Simulation summary

The In_{Zn} defect in chalcopyrite ZnGeP₂ (#122) (1 in 10) was studied in r2SCAN meta-GGA, where its calculated width of the largest electronic gap close to E_F equals 1.445 eV and its calculated E_LUMO − E_HOMO equals 0.000 eV. Experimentally, undoped ZnGeP2 (chalcopyrite, I-42d) has a band gap of 2.2 eV (0 K, direct).

Within DFT-LDA, FePt₄Ni₄ (#139) is found to have an electronic DOS in a window of about ±0.2 eV centered on the Fermi energy of 1.093 states/eV per atom, a spin polarization near the Fermi level of -21.31 % and a largest local magnetic moment (spin contribution) of 2.872 μ_B.